[DFT (PBEsol)] Ta2Ru3 intermetallic [I4/mmm, no. 139], (110) face, 8.9 Å slab: DOS within ~0.2 eV of EF = 0.981 states/eV per atom
[r2SCAN meta-GGA] Co3Cu intermetallic, (11-20)-oriented film, t_film ≈ 7 Å, surface ∥ parent {110}_cubic, outermost Cu → Ag: DOS within ~0.2 eV of EF = 0.742 states/eV per atom, spin polarization ratio near the Fermi energy = -55.93 %, maximum local spin moment = 2.063 μB